DFT results

WLiRbO$_{4}$ (I$\bar{4}$), -3.6% axial strain along [001] at fixed cross-section; LDA; lowest optical-branch frequency at the BZ center (negative for an imaginary mode): 89.34 1/cm
gamma-nitrogen (N), external pressure of 3 GPa; HSE06+D3; lowest optical-branch frequency at the BZ center (negative for an imaginary mode): 75.67 1/cm
MgCd$_{5}$Se$_{3}$Te$_{3}$ (P3m1); PET-MAD-S 1.6+D3(BJ) (machine-learned potential); lowest optical-branch frequency at the BZ center (negative for an imaginary mode): 11.22 1/cm; Tr(κ$_{L}$)/3 at 300 K: 2.825 W/mK; in-plane (⊥ c) lattice thermal conductivity at 300 K: 2.934 W/mK; phonon thermal conductivity along the c-axis at 300 K: 2.607 W/mK; direction-averaged lattice contribution to the thermal conductivity at 300 K with every element isotopically pure: 2.872 W/mK
sulfur dioxide (SO$_{2}$) (P2$_{1}$), external pressure of 6 GPa; HSE06+D3; lowest optical-branch frequency at the BZ center (negative for an imaginary mode): 82.93 1/cm
TiMnRhGe (F-43m), on the lattice of TiMnRhSn; r2SCAN (remark: doubtful); lowest optical-branch frequency at the BZ center (negative for an imaginary mode): 128.6 1/cm
BiLaRa$_{2}$O$_{6}$ (R$\bar{3}$); PET-MAD-S 1.6 (machine-learned potential); lowest optical-branch frequency at the BZ center (negative for an imaginary mode): 50.87 1/cm
MoWGe4 (Cmmm), at 6 GPa; PBEsol; lowest optical-branch frequency at the BZ center (negative for an imaginary mode): 127.8 1/cm
ZnCaO$_{2}$ (Cmcm); SevenNet-l3i5+D3(BJ) (machine-learned potential); lowest optical-branch frequency at the BZ center (negative for an imaginary mode): -81.43 1/cm